formula & space group & method & density [g/cm³] & mean distance to the nearest neighbour [Å] & lattice constant a [Å] & lattice constant c [Å] & mean distance from Cr to its 4 nearest neighbours [Å] \\
\hline
Cr1 La1 O4 & No. 88 & PBEsol & 5.397 & 1.832 & 5.142 & 11.86 & 1.701 \\